Computed values

According to transition-state theory on HSE06-D3(BJ)//r2SCAN+rVV10, methylsilane adsorbed on amorphous SiO2 with 4.1 OH per nm² (1.45 nm² cell, gas at 10 Pa) (remark: not checked against measurements; one patch of a glass that a learned potential made; the slab has a lower form) has a lg θ_eq for molecular adsorption at 250 °C, with no reactions considered of -5.8. According to transition-state theory on r2SCAN+rVV10, bis(tert-butylimido)bis(dimethylamido)molybdenum adsorbed on a full inhibitor layer of bis(dimethylamino)dimethylsilane (bound by SiMe2(NMe2)2 → SiC4H12N* + C2H6N*; 1.3 per nm²), less one molecule per cell, on bare tungsten(110) (surface cell area 1.48 nm², p = 10 Pa) (remark: not checked against measurements; with estimated vibrations) has a lg θ_eq for molecular adsorption at 250 °C, with no reactions considered of -5.9. According to transition-state theory on optB88-vdW//r2SCAN+rVV10, Hf(NO3)4 adsorbed on a full inhibitor layer of aniline (bound by aniline → C6H6N* + ½ H2; 1.9 per nm²) on bare Ru(0001) (1.57 nm² cell, gas at 10 Pa) (remark: not checked against measurements; with estimated vibrations) has a lg θ_eq for molecular adsorption at 250 °C, with no reactions considered of 0.0. At the transition-state theory on HSE06-D3(BJ)//r2SCAN+rVV10 level, MoO2Cl2 adsorbed on a full inhibitor layer of benzotriazole (bound by benzotriazole + OH* → C6H4N3* + H2O; 3.6 per nm²), less one molecule per cell, on amorphous Al2O3 film surface with an areal OH density of 7.2/nm² (surface cell area 1.11 nm², p = 10 Pa) (remark: not checked against measurements; one patch of a glass that a learned potential made; the slab has a lower form; with estimated vibrations) shows a lg θ_eq for molecular adsorption at 400 °C, with no reactions considered of -4.2. At the transition-state theory on r2SCAN+rVV10 level, H2 adsorbed on amorphous Si3N4 with 4.3 NH2 and 4.3 NH per nm², carrying the product of Ru(chd)(CO)3 → Ru(chd)(CO)2* + CO (surface cell area 1.16 nm², p = 10 Pa) (remark: not checked against measurements; one patch of a glass that a learned potential made; the slab has a lower form) shows a lg θ_eq for molecular adsorption at 250 °C, with no reactions considered of -7.0. At the transition-state theory on HSE06-D3(BJ)//r2SCAN+rVV10 level, diethyl disulfide adsorbed on amorphous HfO2 film surface with an areal OH density of 6.7/nm² (surface cell area 1.19 nm², p = 10 Pa) (remark: not checked against measurements; one patch of a glass that a learned potential made) shows a lg θ_eq for molecular adsorption at 250 °C, with no reactions considered of -0.3. At the transition-state theory on r2SCAN+rVV10 level, dicarbonyl(methylcyclopentadienyl)(nitrosyl)molybdenum adsorbed on a full inhibitor layer of acetic acid (bound by AcOH → C2H3O2* + ½ H2; 5.6 per nm²), less one molecule per cell, on TiN(100) (clean surface) (surface cell area 1.78 nm², p = 10 Pa) (remark: not checked against measurements; its electronic state is in doubt; with estimated vibrations) shows a lg θ_eq for molecular adsorption at 250 °C, with no reactions considered of -3.6. According to transition-state theory on optB88-vdW//r2SCAN+rVV10, bis(tert-butylimido)bis(dimethylamido)molybdenum adsorbed on a full inhibitor layer of butanethiol (bound by BuSH → C4H9S* + ½ H2; 5.9 per nm²) on bare molybdenum(110) (surface cell area 1.54 nm², p = 10 Pa) (remark: not checked against measurements; with estimated vibrations) has a lg θ_eq for molecular adsorption at 250 °C, with no reactions considered of -7.9. At the transition-state theory on rev-vdW-DF2//r2SCAN+rVV10 level, H2 adsorbed on a full inhibitor layer of ethanol (bound by EtOH + OH* → C2H5O* + H2O; 4.1 per nm²) on amorphous TiO2 film surface with an areal OH density of 4.1/nm² (surface cell area 1.46 nm², p = 10 Pa) (remark: r2SCAN+rVV10 missed its lab check on layers' densities and losses; one patch of a glass that a learned potential made) shows a lg θ_eq for molecular adsorption at 250 °C, with no reactions considered of -7.6. According to transition-state theory on rev-vdW-DF2//r2SCAN+rVV10, tetrakis(dimethylamido)hafnium adsorbed on Si0.5Ge0.5(100)-(2×1):H (1 H per dimer atom) (surface cell area 1.22 nm², p = 10 Pa) (remark: not checked against measurements; one random arrangement of the alloy) has a lg θ_eq for molecular adsorption at 250 °C, with no reactions considered of -9.8.